Calculated properties

1. Bi2TeS3 (P1): PBEsol density 6.183 g/cm³, mean distance to the nearest neighbour 2.546 Å, lattice constant a 6.992 Å, lattice constant c 8.091 Å, mean distance from S to its nearest neighbour 2.424 Å, mean distance from Te to its nearest neighbour 2.707 Å
2. Ga4PAs2Bi (Amm2): PBEsol (remark: without LO-TO splitting) top optical phonon 320 cm⁻¹
3. ordered AgBr0.5I0.5 (#101): LDA calculated band gap 1.7 eV
4. BAl3N2P2 (#156): LDA (remark: doubtful: it includes the strain energy of another functional's geometry) energy of formation -0.4 eV per atom
5. francium sodium gallium fluoride (Fr2NaGaF6) (#225): PET-MAD-S 1.6 (machine-learned potential) (remark: without LO-TO splitting) top optical phonon 420 cm⁻¹
6. intermetallic Ir2RhAg (#25): PBEsol resistivity at 300 K 13 μΩ cm
7. manganese mercury sulfide (MnHgS2) (#156): r2SCAN largest spin moment on one atom 4.456 μB
8. intermetallic YPd4Ag (#216): GAM lowest optical phonon at the zone centre (negative if imaginary) 46.57 cm⁻¹